Calculated properties

## orthorhombic Au2 Ti1 Zn2(001) surface in Cmcm, 8.6 Å slab
BEEF-vdW results
work function Φ: 4.61 eV

## Ca3Zn2Ga in P-3m1, (10-10) surface, 13.3 Å film
BEEF-vdW results
work function Φ: 3.29 eV